{"compound": "hexagonal gallium(III) nitride", "system": "Mn incorporated on the Ga sublattice adjacent to a N interstitial (Mn(Ga)–N(i)), charge +1, spin 2, about Cs symmetry, nucleus: Ga with 4 N at 1.94 to 1.96 Å, 3.17 Å from the atom with the most spin, mean of 2 alike", "method": "r2SCAN on HSE06 geometries", "remark": "a state with opposed spins is lower; not HSE06's ground state; the isotropic part lacks core polarization; in a test radical the isotropic part was over 25% off the all-electron value", "A_iso(⁶⁹Ga) [MHz]": 16.2, "dipolar hyperfine coupling T(⁶⁹Ga) (A∥ = A_iso + 2T) [MHz]": 1.22}